{"compound": "LuGaGe2", "space_group": "P4/mmm", "method": "r²SCAN", "ρ [g/cc]": 8.64, "decomposition energy (negative if stable) [meV atom⁻¹]": 105, "cohesive energy Ec [eV per atom]": 4.09, "density of states at the Fermi level [per eV per atom]": 0.35}
{"compound": "Cu2CdGeS4", "space_group": "Pc", "method": "r2SCAN+rVV10", "ρ [g/cc]": 4.67, "decomposition energy (negative if stable) [meV atom⁻¹]": 9, "cohesive energy Ec [eV per atom]": 3.75, "measured": "Cu2CdGeS4 (orthorhombic, Pmn21): density = 4.6067 g/cm³ (from X-ray cell)"}